DFT results

We ran DFT-r2SCAN on MgAl4S7 in Pmn21 (remark: signs depend on the cell's orientation) and found that its piezoelectric modulus e15 is 0.37 C m⁻², its piezoelectric modulus e24 is 0.11 C m⁻², its piezoelectric modulus e31 is 0.27 C m⁻², its piezoelectric modulus e32 is 0.26 C m⁻² and its piezoelectric modulus e33 is -0.04 C m⁻².
We ran r2SCAN+rVV10 and r2SCAN on tetragonal Ba2Ca2BiPO in I4mm (remark: signs depend on the cell's orientation) and found that its piezoelectric modulus e15 is 0.03 C m⁻², its piezoelectric modulus e31 is -0.28 C m⁻² and its piezoelectric modulus e33 is 0.42 C m⁻².
When orthorhombic Y2MgS4 in Cmc21 is calculated with DFT-r2SCAN (remark: signs depend on the cell's orientation), the piezoelectric modulus e15 is -0.02 C m⁻², the piezoelectric modulus e24 is 0.02 C m⁻², the piezoelectric modulus e31 is -0.35 C m⁻², the piezoelectric modulus e32 is -0.02 C m⁻² and the piezoelectric modulus e33 is -0.12 C m⁻².
We ran r2SCAN+rVV10 and r2SCAN on hexagonal La3AgSnSe7 in P63 (remark: signs depend on the cell's orientation) and found that its piezoelectric modulus e14 is 0.06 C m⁻², its piezoelectric modulus e15 is 0.17 C m⁻², its piezoelectric modulus e31 is 0.40 C m⁻² and its piezoelectric modulus e33 is -0.81 C m⁻².
When monoclinic La3YSc4O12 in Pm is calculated with DFT-r2SCAN (remark: signs depend on the cell's orientation), the piezoelectric modulus e11 is -0.35 C m⁻², the piezoelectric modulus e12 is -0.09 C m⁻², the piezoelectric modulus e13 is 0.12 C m⁻², the piezoelectric modulus e15 is -0.08 C m⁻², the piezoelectric modulus e24 is -0.28 C m⁻² and the piezoelectric modulus e26 is -0.27 C m⁻².
When Bi2MnInO6 in P1 is calculated with r2SCAN+U and HSE06 (remark: signs depend on the cell's orientation), the piezoelectric modulus e11 is 0.03 C m⁻², the piezoelectric modulus e12 is -2.71 C m⁻², the piezoelectric modulus e13 is -1.11 C m⁻², the piezoelectric modulus e14 is 0.03 C m⁻², the piezoelectric modulus e15 is -0.38 C m⁻² and the piezoelectric modulus e16 is 1.55 C m⁻².
When hexagonal W2Se3S in P-6m2 is calculated with r2SCAN+rVV10 and r2SCAN (remark: signs depend on the cell's orientation), the piezoelectric modulus e22 is 0.00 C m⁻².
When tetragonal BeSnP2 in I-42d is calculated with DFT-r2SCAN (remark: signs depend on the cell's orientation), the piezoelectric modulus e14 is -0.06 C m⁻² and the piezoelectric modulus e36 is -0.03 C m⁻².
We ran DFT-r2SCAN on rhombohedral Zn3B7O13Cl in R3c (remark: signs depend on the cell's orientation) and found that its piezoelectric modulus e15 is -0.18 C m⁻², its piezoelectric modulus e22 is 0.34 C m⁻², its piezoelectric modulus e31 is 0.05 C m⁻² and its piezoelectric modulus e33 is 0.43 C m⁻².
When Sr6Nb2O11 in P1 is calculated with DFT-r2SCAN (remark: signs depend on the cell's orientation), the piezoelectric modulus e31 is -0.02 C m⁻², the piezoelectric modulus e32 is 0.03 C m⁻², the piezoelectric modulus e33 is -0.03 C m⁻², the piezoelectric modulus e34 is 0.02 C m⁻², the piezoelectric modulus e35 is 0.04 C m⁻² and the piezoelectric modulus e36 is -0.03 C m⁻².
When monoclinic Mg2HgTe3 in Cc is calculated with r2SCAN+rVV10 and r2SCAN (remark: signs depend on the cell's orientation), the piezoelectric modulus e31 is 0.08 C m⁻², the piezoelectric modulus e32 is 0.07 C m⁻², the piezoelectric modulus e33 is -0.13 C m⁻² and the piezoelectric modulus e35 is 0.01 C m⁻².
We ran DFT-r2SCAN on monoclinic Cu2ZnSiTe2Se2 in C2 (remark: signs depend on the cell's orientation) and found that its piezoelectric modulus e14 is 0.05 C m⁻², its piezoelectric modulus e16 is -0.04 C m⁻², its piezoelectric modulus e21 is 0.00 C m⁻², its piezoelectric modulus e22 is 0.03 C m⁻², its piezoelectric modulus e23 is 0.05 C m⁻² and its piezoelectric modulus e25 is 0.05 C m⁻².
When orthorhombic CrO3 in Ama2 is calculated with r2SCAN+rVV10 and r2SCAN (remark: signs depend on the cell's orientation), the piezoelectric modulus e15 is -0.14 C m⁻², the piezoelectric modulus e24 is 0.16 C m⁻², the piezoelectric modulus e31 is 0.13 C m⁻², the piezoelectric modulus e32 is 0.15 C m⁻² and the piezoelectric modulus e33 is -0.23 C m⁻².
When triclinic BaAg2SnTe3S in P1 is calculated with r2SCAN+rVV10 and r2SCAN (remark: signs depend on the cell's orientation), the piezoelectric modulus e11 is -0.34 C m⁻², the piezoelectric modulus e12 is 0.02 C m⁻², the piezoelectric modulus e13 is 0.27 C m⁻², the piezoelectric modulus e14 is 0.10 C m⁻², the piezoelectric modulus e15 is -0.16 C m⁻² and the piezoelectric modulus e16 is -0.26 C m⁻².
When monoclinic V5O12 in C2 is calculated with r2SCAN+U and HSE06 (remark: signs depend on the cell's orientation), the piezoelectric modulus e34 is -0.34 C m⁻² and the piezoelectric modulus e36 is 0.55 C m⁻².
When monoclinic Ag2HgSiSe3S in Cm is calculated with r2SCAN+rVV10 and r2SCAN (remark: signs depend on the cell's orientation), the piezoelectric modulus e31 is 0.08 C m⁻², the piezoelectric modulus e32 is 0.19 C m⁻², the piezoelectric modulus e33 is -0.05 C m⁻² and the piezoelectric modulus e35 is 0.02 C m⁻².